AM05 run on SnO (tin(II) oxide) in Pmmn, substitutional gallium impurity at the tin site, biaxial ε∥ = -1.6% on (100), 25% Ga finished: DOS within ~0.4 eV of EF = 0.189 states/eV per atom
r²SCAN run on La2MgIn9 in P-3m1, neutral Mg interstitial, 36-atom cell finished: DOS within ~0.4 eV of EF = 0.473 states/eV per atom
r2SCAN+rVV10 run on Hf8C5 in R-3m finished: DOS within ~0.4 eV of EF = 0.371 states/eV per atom
WC run on L12 Cu3Au in Pm-3m, neutral gold vacancy, 32-atom supercell finished: DOS within ~0.4 eV of EF = 0.292 states/eV per atom
PBE+D3(BJ) run on Pt4Se5Te3 in P3m1, neutral tellurium antisite on the platinum site (site 1 of 4), 36-atom supercell (remark: doubtful: the average over energy may be far from the value at the Fermi level itself, and can even change the other way) finished: DOS within ~0.4 eV of EF = 0.341 states/eV per atom
PBE+rVV10L run on OsPt4 in R-3m finished: DOS within ~0.4 eV of EF = 1.158 states/eV per atom
rev-vdW-DF2 run on MgZrInC in P-6m2, neutral In-on-Mg antisite, 32-atom cell finished: DOS within ~0.4 eV of EF = 0.267 states/eV per atom
GGA-PBE run on fluorite-type CoSi2 in Fm-3m, neutral Si interstitial, 24-atom cell finished: DOS within ~0.4 eV of EF = 0.225 states/eV per atom
LDA (VWN) run on Al7Ni6Ru in P4/mmm, substitutional iron impurity at the nickel site (site 1 of 3), 16.7% Fe-doped finished: DOS within ~0.4 eV of EF = 0.511 states/eV per atom
GGA-PBE run on bcc elemental tantalum, substitutional indium, 1 out of 32 finished: DOS within ~0.4 eV of EF = 1.201 states/eV per atom
MS2 run on TiNbCN in I-4m2 finished: DOS within ~0.4 eV of EF = 0.335 states/eV per atom
revPBE run on Nb2Ta2HfC5 in Cm finished: DOS within ~0.4 eV of EF = 0.296 states/eV per atom